Ag5ZnF8 (I-4) by r²SCAN → average Ag Bader charge 0.86 e, average Zn Bader charge 1.51 e, average F Bader charge -0.73 e
Ta2CN (P4/mmm) by r²SCAN → unscreened Drude ħω_p 9.32 eV, minimum Drude plasma frequency over polarization directions 9.20 eV, localized surface plasmon resonance quality factor −ε1/ε2 at 633 nm 2.7, solar energy absorption of an opaque layer 16 %, fraction of daylight transmitted by a 10-nm-thick film 36 %, width of the hyperbolic region 0.00 eV
Ni₂Cu₆Au (No. 166) by r²SCAN → Fermi-level DOS projected onto Ni 3d orbitals (per eV per Ni atom) 0.83, Fermi-level DOS projected onto Cu 3d orbitals (per eV per Cu atom) 0.11, Fermi-level DOS projected onto Au 5d orbitals (per eV per Au atom) 0.076
Sr₂Co₃O₈ (No. 2) by r²SCAN+U shifted to the HSE06 gap → RI (long-wavelength limit) 2.43, electronic dielectric constant 5.89, index of refraction n for 589 nm light 2.66, optical anisotropy Δn in the long-wavelength limit 0.311, optical anisotropy Δn (589 nm) 0.422, photon energy hν at the 1 per micron onset of direct absorption 2.69 eV